Computed values

| formula | space group | functional | calculated band gap [eV] |
|---|---|---|---|
| ScIn2GaO6 | R3 | HSE06 | 3.98 |